Simulation summary

crystal, space group, case, theory, remark, result, expt.
Pd2Mn3, P2/m, -, r2SCAN+rVV10, -, formation energy per atom -0.4 eV atom⁻¹, -
Ge2WO2F6, Pc, -, r2SCAN+rVV10, -, volume 14 Å3/atom, -
stannite HgCu2GeTe4, I-42m, -, r2SCAN+rVV10, -, shear modulus 22 GPa; Young modulus 59 GPa, -
GeSi2, I41/amd, -, QSGW with the vertex, -, bandgap Eg (QSGW + vertex) 1.24 eV; minimum direct band gap from QSGW with vertex corrections 1.24 eV, -
InTe, P63/mmc, -, r2SCAN+rVV10, -, formation energy per atom -0.4 eV atom⁻¹, "InTe (I4/mcm): formation enthalpy -17.2 kcal/mol, or -0.373 eV/atom (298 K)"
TiZn7Mg24S32, Pm-3m, -, PBEsol, -, volume 17 Å3/atom, -
Au3CuPa2, P6/mmm, -, r²SCAN, -, formation energy per atom -0.5 eV atom⁻¹, -
Ca7Cu16NiO32, P2, -, r2SCAN+U, the magnetic order is undecided, maximum local magnetic moment 1.69 μ_B; saturation magnetization 0.04 T; FM stabilisation energy against the most favourable competing order -1 meV per magnetic atom, -
CsSc3S5, C2/m, (312) surface, r2SCAN+rVV10, -, specific surface energy 0.6 J/m², -
Sr2La2Mg2TaSbO12, R3, -, HSE06, -, net magnetic moment μ 0.0 μB/atom, -
Nb2SrSe4, Pbcm, (010)-oriented surface, r2SCAN+rVV10, -, specific surface energy 0.9 J/m², -
VW4Sb, P4/nmm, -, r²SCAN, -, net magnetic moment μ 0.0 μB/atom, -
TiGeO4, Cmmm, -, HSE06, -, calculated direct gap Eg^dir 2.91 eV; calculated electronic band gap Eg with SOC included 2.91 eV, -
gallium vanadate, P-1, (01-1)-oriented surface, r²SCAN, -, ionization potential (IP) 7.4 eV, -
Ir5Cd2SiB2, P4/mbm, -, r²SCAN, -, volume 13 Å3/atom, -
magnesium hafnate, R-3, (0001)-oriented surface, the study of adsorption in HSE06 (starting from r2SCAN's structures), -, Ead of F using HSE06 2.14 eV, -